Computed values

r2SCAN meta-GGA gives LaNiSb (P63mc) a reflectance dip wavelength of 470 nm and a reflectivity at the dip wavelength of 33 %. r2SCAN meta-GGA predicts that CaYGa (Cmcm) has a reflectance dip wavelength of 700 nm and a reflectivity at the dip wavelength of 45 %. r2SCAN meta-GGA predicts that TaNb2Rh5 (Pbam) has a reflectance dip wavelength of 560 nm and a reflectivity at the dip wavelength of 56 %. r2SCAN meta-GGA gives Mg8Ni2In3 (Cmmm) a reflectance dip wavelength of 670 nm and a reflectivity at the dip wavelength of 69 %. r2SCAN meta-GGA predicts that Mg3PdAg2 (P-3m1) has a reflectance dip wavelength of 530 nm and a reflectivity at the dip wavelength of 63 %. r2SCAN meta-GGA predicts that Mg3RhAl3Ge2 (P-62m) has a reflectance dip wavelength of 480 nm and a reflectivity at the dip wavelength of 47 %. r2SCAN meta-GGA gives SrPtGa (P63/mmc) a reflectance dip wavelength of 400 nm and a reflectivity at the dip wavelength of 33 %. r2SCAN meta-GGA gives Ti3MoC4 (R-3m) a reflectance dip wavelength of 620 nm and a reflectivity at the dip wavelength of 43 %. r2SCAN+rVV10 predicts that Sr4Se3 (R-3m) has a reflectance dip wavelength of 470 nm and a reflectivity at the dip wavelength of 9 %. r2SCAN meta-GGA gives Y4NiIr3 (Pmmm) a reflectance dip wavelength of 490 nm and a reflectivity at the dip wavelength of 36 %. r2SCAN+rVV10 predicts that Y4GePTe2 (P2/m) has a reflectance dip wavelength of 480 nm and a reflectivity at the dip wavelength of 31 %. r2SCAN meta-GGA predicts that ordered LaGe0.5Si1.5 (Imm2) has a reflectance dip wavelength of 440 nm and a reflectivity at the dip wavelength of 46 %.